We ran r2SCAN+rVV10//rev-vdW-DF2 on the reaction Mo(CH2CHCH2)Cp(CO)2* → MoCp(CO)2* + CH2CHCH2* on Mo(321) precovered with 6.6 CO per nm² (simulation cell of 1.67 nm² in the surface plane) (remark: the same calculation in rev-vdW-DF2 missed its lab check on clean surfaces' barriers; the barrier may be far too high, as the path may not begin at the reactant's lowest pose; the clean surface was searched harder than the layer; the saddle is mainly another motion than the bond's breaking; the clean surface's value is doubtful; it binds differently on the clean surface) and found that its E_TS(covered) − E_TS(clean), both relative to the gas phase is 2.41 eV.
We ran optB88-vdW//rev-vdW-DF2 on RhH(CO)4* → Rh(CO)4* + H* on Rh(111) precovered with 9.9 H/nm² (simulation cell of 1.01 nm² in the surface plane) (remark: the same calculation in rev-vdW-DF2 missed its lab check on clean surfaces' barriers; the clean surface's value is doubtful) and found that its E_TS(covered) − E_TS(clean), both relative to the gas phase is 0.26 eV.
When the dissociation of adsorbed CH3CH2OH into adsorbed CH3CH2O and H on Ir(111) at an EtCp precoverage of 1.9 nm⁻² (simulation cell of 1.61 nm² in the surface plane) is calculated with r2SCAN+rVV10//rev-vdW-DF2 (remark: the same calculation in rev-vdW-DF2 missed its lab check on clean surfaces' barriers; it binds differently on the clean surface; the clean surface's cell may differ in width), the E_TS(covered) − E_TS(clean), both relative to the gas phase is 0.14 eV.
When the Ru(dmpd)2* → Ru(CH3C(CH)CHC(CH2)CH3)(dmpd)* + H* step on a ruthenium(10-15) surface precovered with 5.9 NH per nm² (1.69 nm² cell, dmpd: 2,4-dimethylpentadienyl) is calculated with rev-vdW-DF2 (remark: this method missed its lab check on clean surfaces' barriers; the layer rearranges into a higher form than its reference, and a lower one may exist; the search may have missed a lower arrangement of the layer; it binds differently on the clean surface), the E_TS(covered) − E_TS(clean), both relative to the gas phase is 3.19 eV.
When the reaction Co(iPr-dad)2* → Co(CH3CH(CH3)NCHCNCH(CH3)CH3)(iPr-dad)* + H* on Si-terminated CoSi2(111) precovered with 16.1 Si per nm² (1.49 nm² cell, iPr-dad: 1,4-diisopropyl-1,4-diazabutadiene) is calculated with r2SCAN+rVV10//rev-vdW-DF2 (remark: the same calculation in rev-vdW-DF2 missed its lab check on clean surfaces' barriers; the barrier may be too high, as the path starts above the reactants' lowest state; it binds differently on the clean surface), the E_TS(covered) − E_TS(clean), both relative to the gas phase is 0.22 eV.